Calculated properties

Calculations on Li$_{3}$NaO$_{4}$Sr$_{2}$ (space group #8) with SevenNet-0 (machine-learned potential) yield an enthalpy of formation of -2.05 eV/atom. Calculations on CaAgTeCl (space group R-3m) with DFT-LDA yield an enthalpy of formation of -1.39 eV/atom.